Formula & Case & Functional & Remark & Result \\
\hline
Mg at Zr's lattice site in an m-ZrO₂(010) stack between TiN(001) electrodes, excess O 5.5 nm⁻² & 3.2 angstrom from the electrode's outer atomic plane at interface no. 1, inside monoclinic ZrO₂, bonding partners 7 O, 9.2×10¹³ per square centimetre & r2SCAN & one site in one model & ΔN_Bader of the electrode due to the defect (positive for electrons gained) -0.87; shortest interatomic distance from the Mg atom to a bonded neighbor, O 1.99 Å; Bader effective charge of the Mg atom (negative = electrons gained) 1.77 e \\
oxygen vacancy in TaN(001)/a-Al₂O₃/TaN(001) stack with 4.8 extra O atoms per nm² & N = 8.0×10¹³ cm⁻², a-Al₂O₃ site coordinated to 2 Al, 9.5 Å from the electrode's outermost plane at interface 1 & r2SCAN & one site in one model; unstable Bader basins & ΔN_Bader of the electrode due to the defect (positive for electrons gained) -0.01 \\
extra O atom at an interstitial site in an m-HfO₂(010) stack between TiN(001) electrodes that already holds 3.7 more O per nm² & interface #2, 2.0 Å from the electrode's outermost atomic layer, 9.4×10¹³/cm² & r2SCAN & one site in one model & ΔN_Bader of the electrode due to the defect (positive for electrons gained) -0.99; shortest interatomic distance from the O atom to a bonded neighbor, Hf 2.03 Å; Bader effective charge of the O atom (negative = electrons gained) -1.31 e \\
interstitial B in a stack of amorphous SiO₂ sandwiched between Ru(0001) electrodes, with an excess of 1.1 O per nm² & interface #1, 1.4 Å from the electrode's outermost atomic layer, 10.5×10¹³/cm² & PBEsol & one site in one model & ΔN_Bader of the electrode due to the defect (positive for electrons gained) 0.53; Bader effective charge of the B atom (negative = electrons gained) 0.83 e \\
interstitial hydrogen in an m-HfO₂(001) stack contacted on both sides by Ti₃AlC(001) electrodes & interface #1, 1.8 Å from the electrode's outermost atomic layer, 7.5×10¹³/cm² & LAK & one site in one model & ΔN_Bader of the electrode due to the defect (positive for electrons gained) -0.52; Bader effective charge of the H atom (negative = electrons gained) -0.69 e \\
Cl substituting for O in an orthorhombic Hf₀.₅Zr₀.₅O₂ stack between TiN(111) electrodes with 5.6 nm⁻² excess O & N = 6.3×10¹³ cm⁻², 1.6 Å from the electrode's outermost plane at interface 2, site with 3 Ti and 1 Zr bonds & LAK & one site in one model & ΔN_Bader of the electrode due to the defect (positive for electrons gained) 0.49; Bader effective charge of the Cl atom (negative = electrons gained) -0.84 e \\
one La atom replacing Hf in the W(001)/o-Hf₀.₅Zr₀.₅O₂/W(001) structure & 2.4 Å from the electrode's outer plane at interface 1, at a site bonded to 6 O, 7.5×10¹³ per cm² & HSE06 & one site in one model; includes another atom's leaving its site & ΔN_Bader of the electrode due to the defect (positive for electrons gained) -0.11; Bader effective charge of the La atom (negative = electrons gained) 1.97 e \\
an O vacancy in a stack of amorphous Al2O3 between Pt(111) electrodes & 2.2 Å from the electrode's outer plane at interface 2, at a site bonded to 2 Al + 1 Pt, 9.9×10¹³ per cm² & HSE06 & one site in one model; run without spin & ΔN_Bader of the electrode due to the defect (positive for electrons gained) 1.11 \\